According to r²SCAN+rVV10, the (210) surface of VTc2As (Fm-3m) has a vacuum work function of 4.53 eV.
At the r²SCAN level, BaThS$_3$ (Pnma, #62) shows an E$_f$ of -2.38 eV atom⁻¹.
At the r²SCAN+rVV10 level, Nb3WC4 (R-3m) shows a magnetic moment per atom of 0.00 μB per atom.
At the evGW0 level, BeGaB3O7 (C2221) shows a calculated band gap of 8.06 eV.
At the r²SCAN+D4 level, the (0001) surface plane of ScTe$_2$ (P$\bar{3}$m1, #164) shows a surface energy γ of 0.17 J/m^2.
At the the study of adsorption in BEEF-vdW (on RPBE's structures) level, the (001) surface plane of Pd$_3$B (C2/m, #12) (slab: large) shows a standard deviation of the hydrogen adsorption energy over the BEEF-vdW ensemble of 0.15 eV, a standard deviation of the sulfur adsorption energy over the BEEF-vdW ensemble of 0.16 eV and a σ$_{BEEF}$-vdW(ΔE$_{ads}$(H) − ΔE$_{ads}$(S)) of 0.13 eV.
According to r²SCAN, Ba$_2$La$_5$As$_4$S$_3$ (I4/mmm, #139) has a bulk modulus B of 62 GPa.
According to r²SCAN, HfZn (Pm-3m) has a V/N of 17.6 Å^3/atom.